PBEsol run on Co6Pd (P-3m1), -1.5% biaxial strain parallel to (0001) (remark: doubtful) finished: net magnetic moment = 1.4 μB per atom
PBEsol run on Ag3Cu3Sn2 (Pm), -0.75% biaxial strain parallel to (001) finished: density of states within about 0.2 eV of the Fermi level = 0.231 states/eV per atom, energy relative to the unstrained cell = 0.464 meV/atom, mean in-plane stress, positive in tension = -0.658 GPa
PBE run on Pt3NiTi2Si2 (Pm) finished: volume = 15 Å³ per atom
rSCAN run on cubic CsGeBr3 (Pm-3m) finished: theoretical band gap = 0.7 eV
revPBE run on Pb2BiTaO6 (P4/mmm) finished: density of states within about 0.2 eV of the Fermi level = 0.156 states/eV per atom
CHGNet 0.3.0 (machine-learned potential) run on B1 FeO, uniaxially strained by +3% along [111] finished: energy relative to the unstrained cell = 1.634 meV/atom, uniaxial stress, positive in tension = 1.985 GPa
HSE06 run on WSnS3Se (P3m1) (remark: doubtful: the step to a band edge, which was taken from another method's bands, may not hold here) finished: theoretical band gap = 0.3 eV
PBEsol run on LiPdAl2 (Fm-3m) finished: formation energy = -0.6 eV per atom